Computed values

Formula	System	Method	Remark	ε(-1/-2) − E$_{VBM}$, a-ZrO$_2$ [eV]
interstitial O near the interface of amorphous ZrO2 on amorphous Al2O3	5.5 Å into the amorphous Al2O3 from interface 1, bonded to 2 Al + 1 O at charge 0, bonded to 4 Al at charge -2	HISS	one site in one model; a metastable level in HSE06; includes a wider rearrangement of the stack; the same calculation in HSE06 missed its lab check	2.26